Simulation summary

At the DFT-r2SCAN level, B3NP2 [Imm2, orthorhombic] shows an electron effective mass of 0.36 electron masses.

At the r²SCAN+D3(BJ)-ATM level, AlPO4 [P2/c] (remark: doubtful: it includes the strain energy of another functional's geometry) shows a formation energy of -2.60 eV per atom. When AlPO4 (phase not stated) is measured, the formation enthalpy is -1733.8 kJ/mol (single crystal, 298 K).

At the r²SCAN+rVV10 level, CaClI [P3m1, trigonal] shows a lowest optical phonon at the zone centre (negative if imaginary) of 106.5 cm⁻¹.

According to MS2, Co2NbSi2 [I4/mmm, tetragonal] (same cell size and shape as Co2HfSi2) has a calculated band gap of 0.00 eV.

According to optB88-vdW, La2Ag2SiAl [P3m1, trigonal] has a density of states within about 0.2 eV of the Fermi level of 0.634 states/eV per atom.

At the DFT-HSE06 level, MgCu2SnSeTe3 [Cm] shows a formation energy of -0.49 eV per atom.

According to DFT (LDA), Cu2Ga2Se3Te [C2, monoclinic] (sheared by +3.6% between the [100] and [010] axes) has an energy relative to the unstrained cell of 3.890 meV/atom and a shear stress of 1.544 GPa.

According to DFT-PBEsol, Ba2ZrTiN4 [I-4, tetragonal] (same cell size and shape as Ba2HfZrN4) has a static dielectric constant of 24.7.